First-principles data

Crystal, Functional, Result
(21-32) TB in TaN (WC structure), r²SCAN, nearest-neighbor N-N distance (shortest) 2.65 Å; minimum N–Ta separation 1.99 Å; nearest-neighbor Ta-Ta distance (shortest) 2.76 Å
the Σ25 (534)[11-2] symmetric tilt grain boundary in rock-salt TiN, r²SCAN, nearest-neighbor N-N distance (shortest) 2.37 Å; minimum N–Ti separation 1.97 Å; nearest-neighbor Ti-Ti distance (shortest) 2.47 Å